Computed values

- Mg3PdAl3SnGe [P-6]: TPSS (remark: doubtful: it includes the strain energy of another functional's geometry) energy of mixing from Mg3PdAl3Ge2 and Mg3PdAl3Sn2 in the P-62m structure 7.142 meV/atom